Crystal & Space group & Functional & Result \\
\hline
HfNi15Sb4 & P4/mmm, No. 123 & r²SCAN & PDOS(EF) of hafnium 5d orbitals per eV per atom of Hf 0.24; PDOS(EF) of nickel 3d orbitals per eV per atom of Ni 0.78; PDOS(EF) of antimony 5s orbitals per eV per atom of Sb 0.019; PDOS(EF) of antimony 5p orbitals per eV per atom of Sb 0.58 \\
Sr2Pt3InSi4 & P-4m2, No. 115 & r²SCAN & PDOS(EF) of strontium 4d orbitals per eV per atom of Sr 0.32; PDOS(EF) of platinum 5d orbitals per eV per atom of Pt 0.23; PDOS(EF) of indium 5s orbitals per eV per atom of In 0.020; PDOS(EF) of indium 5p orbitals per eV per atom of In 0.15; PDOS(EF) of silicon 3p orbitals per eV per atom of Si 0.37 \\
HfIr3Ga2 & P4/mmm & r²SCAN & PDOS(EF) of hafnium 5d orbitals per eV per atom of Hf 0.42; PDOS(EF) of iridium 5d orbitals per eV per atom of Ir 0.21; PDOS(EF) of gallium 4s orbitals per eV per atom of Ga 0.011; PDOS(EF) of gallium 4p orbitals per eV per atom of Ga 0.081 \\
Y3Sc3CuTe2 & P-62m, No. 189 & r²SCAN & PDOS(EF) of yttrium 4d orbitals per eV per atom of Y 0.92; PDOS(EF) of scandium 3d orbitals per eV per atom of Sc 1.78; PDOS(EF) of copper 3d orbitals per eV per atom of Cu 0.17; PDOS(EF) of tellurium 5s orbitals per eV per atom of Te 0.005; PDOS(EF) of tellurium 5p orbitals per eV per atom of Te 0.057 \\
MnRh6Zn & P4/mmm & r²SCAN & PDOS(EF) of manganese 3d orbitals per eV per atom of Mn 0.53; PDOS(EF) of rhodium 4d orbitals per eV per atom of Rh 1.14; PDOS(EF) of zinc 3d orbitals per eV per atom of Zn 0.026 \\
MgZrTi & Cmcm & r²SCAN & PDOS(EF) of zirconium 4d orbitals per eV per atom of Zr 0.68; PDOS(EF) of titanium 3d orbitals per eV per atom of Ti 0.75 \\
TaV2Pt & P42/mmc, No. 131 & r²SCAN & PDOS(EF) of tantalum 5d orbitals per eV per atom of Ta 0.48; PDOS(EF) of vanadium 3d orbitals per eV per atom of V 1.11; PDOS(EF) of platinum 5d orbitals per eV per atom of Pt 0.34 \\
TlCrBr2F & P4/mmm & r2SCAN+U+rVV10 & PDOS(EF) of thallium 6s orbitals per eV per atom of Tl 0.001; PDOS(EF) of thallium 6p orbitals per eV per atom of Tl 0.001; PDOS(EF) of chromium 3d orbitals per eV per atom of Cr 0.26; PDOS(EF) of bromine 4p orbitals per eV per atom of Br 0.047; PDOS(EF) of fluorine 2p orbitals per eV per atom of F 0.006 \\
La2PtCu & Pmc21 & r²SCAN & PDOS(EF) of lanthanum 5d orbitals per eV per atom of La 1.20; PDOS(EF) of lanthanum 4f orbitals per eV per atom of La 0.11; PDOS(EF) of platinum 5d orbitals per eV per atom of Pt 0.14; PDOS(EF) of copper 3d orbitals per eV per atom of Cu 0.067 \\
RbAlSi & P4/nmm & r²SCAN & PDOS(EF) of aluminum 3p orbitals per eV per atom of Al 0.052; PDOS(EF) of silicon 3p orbitals per eV per atom of Si 0.32 \\
Y4CoAt5 & C2/m, No. 12 & r2SCAN+rVV10 & PDOS(EF) of yttrium 4d orbitals per eV per atom of Y 0.40; PDOS(EF) of cobalt 3d orbitals per eV per atom of Co 0.15; PDOS(EF) of astatine 6p orbitals per eV per atom of At 0.031 \\
Pd13B2 & P-1, No. 2 & r²SCAN & PDOS(EF) of palladium 4d orbitals per eV per atom of Pd 0.75; PDOS(EF) of boron 2p orbitals per eV per atom of B 0.074 \\
Ti4WGa3 & I4/mmm, No. 139 & r²SCAN & PDOS(EF) of titanium 3d orbitals per eV per atom of Ti 1.01; PDOS(EF) of tungsten 5d orbitals per eV per atom of W 0.16; PDOS(EF) of gallium 4s orbitals per eV per atom of Ga 0.006; PDOS(EF) of gallium 4p orbitals per eV per atom of Ga 0.11 \\
NbPt6Al & P4/mmm, No. 123 & r²SCAN & PDOS(EF) of niobium 4d orbitals per eV per atom of Nb 0.21; PDOS(EF) of platinum 5d orbitals per eV per atom of Pt 0.22; PDOS(EF) of aluminum 3p orbitals per eV per atom of Al 0.11 \\
Zr6AgBi2 & P-62m, No. 189 & r²SCAN & PDOS(EF) of zirconium 4d orbitals per eV per atom of Zr 1.00; PDOS(EF) of silver 4d orbitals per eV per atom of Ag 0.14; PDOS(EF) of bismuth 6s orbitals per eV per atom of Bi 0.007; PDOS(EF) of bismuth 6p orbitals per eV per atom of Bi 0.080 \\
Ag5BS4 & Pmmn, No. 59 & r²SCAN & PDOS(EF) of silver 4d orbitals per eV per atom of Ag 0.006; PDOS(EF) of boron 2p orbitals per eV per atom of B 0.00; PDOS(EF) of sulfur 3p orbitals per eV per atom of S 0.021 \\
LaZn13 & Fm-3c, No. 226 & r²SCAN & PDOS(EF) of lanthanum 5d orbitals per eV per atom of La 0.91; PDOS(EF) of lanthanum 4f orbitals per eV per atom of La 0.12; PDOS(EF) of zinc 3d orbitals per eV per atom of Zn 0.007 \\
Sc2HfRu3 & P4/mmm & r²SCAN & PDOS(EF) of scandium 3d orbitals per eV per atom of Sc 0.36; PDOS(EF) of hafnium 5d orbitals per eV per atom of Hf 0.42; PDOS(EF) of ruthenium 4d orbitals per eV per atom of Ru 0.41 \\
Ta3W2Rh & P4/mmm & r²SCAN & PDOS(EF) of tantalum 5d orbitals per eV per atom of Ta 0.50; PDOS(EF) of tungsten 5d orbitals per eV per atom of W 0.82; PDOS(EF) of rhodium 4d orbitals per eV per atom of Rh 0.62 \\
AgCrTe4 & P2/m & r2SCAN+rVV10 & PDOS(EF) of silver 4d orbitals per eV per atom of Ag 0.13; PDOS(EF) of chromium 3d orbitals per eV per atom of Cr 0.21; PDOS(EF) of tellurium 5s orbitals per eV per atom of Te 0.011; PDOS(EF) of tellurium 5p orbitals per eV per atom of Te 0.33 \\
Ca4YPt5 & P4/mmm, No. 123 & r²SCAN & PDOS(EF) of calcium 3d orbitals per eV per atom of Ca 0.10; PDOS(EF) of yttrium 4d orbitals per eV per atom of Y 0.39; PDOS(EF) of platinum 5d orbitals per eV per atom of Pt 0.11 \\
Ti3AgN & Pm-3m, No. 221 & r²SCAN & PDOS(EF) of titanium 3d orbitals per eV per atom of Ti 0.76; PDOS(EF) of silver 4d orbitals per eV per atom of Ag 0.090; PDOS(EF) of nitrogen 2p orbitals per eV per atom of N 0.027 \\
La4CoInTe & Cmcm, No. 63 & r²SCAN & PDOS(EF) of lanthanum 5d orbitals per eV per atom of La 0.74; PDOS(EF) of lanthanum 4f orbitals per eV per atom of La 0.10; PDOS(EF) of cobalt 3d orbitals per eV per atom of Co 0.29; PDOS(EF) of indium 5s orbitals per eV per atom of In 0.018; PDOS(EF) of indium 5p orbitals per eV per atom of In 0.65; PDOS(EF) of tellurium 5s orbitals per eV per atom of Te 0.006 \\
Ca2Rh2Si & C2/c, No. 15 & r²SCAN & PDOS(EF) of calcium 3d orbitals per eV per atom of Ca 0.24; PDOS(EF) of rhodium 4d orbitals per eV per atom of Rh 0.44; PDOS(EF) of silicon 3p orbitals per eV per atom of Si 0.64 \\